Computed values

Compound  Space group  Case  Functional  Remark  Result
CdAs2  I4122  -3% biaxial strain in the (001) plane, other dimensions held  LDA  -  strain energy per atom 14.31 meV atom⁻¹; mean biaxial stress (tension positive) -3.400 GPa
KSnH  Ama2, orthorhombic  -3% (001) biaxial strain  LDA  doubtful: it relaxed to a cell whose proportions differ from the given one's by over 8%  strain energy per atom 6.242 meV atom⁻¹; mean biaxial stress (tension positive) -1.361 GPa
AlB4N4P  R3m, rhombohedral  +3.6% shear deformation between [11-20] and [1-100]  HSE06  -  strain energy per atom 6.351 meV atom⁻¹; shear stress 7.080 GPa
Cu2GeS2Se  Imm2, orthorhombic  -0.5% (001) biaxial strain  HSE06  -  strain energy per atom 0.287 meV atom⁻¹; mean biaxial stress (tension positive) -0.468 GPa
Cd5ZnSSe5  R3  -1% biaxial strain in the (0001) plane  Stillinger-Weber (force field)  -  strain energy per atom 1.968 meV atom⁻¹; mean biaxial stress (tension positive) -1.207 GPa
Sn2HfSiO6  R3, rhombohedral  biaxially strained by -3% in the (0001) plane, cell otherwise fixed  rVV10  -  strain energy per atom 23.17 meV atom⁻¹; mean biaxial stress (tension positive) -8.369 GPa
WSe3 (tungsten triselenide)  Im-3, cubic  -1% (001) biaxial strain  r2SCAN  -  strain energy per atom 2.666 meV atom⁻¹; mean biaxial stress (tension positive) -1.953 GPa
CdZn3S3Te  P3m1  +1.5% uniaxial strain along [1-100], other dimensions held  Stillinger-Weber (force field)  -  strain energy per atom 2.519 meV atom⁻¹; longitudinal stress in uniaxial tension (+) or compression (−) 2.304 GPa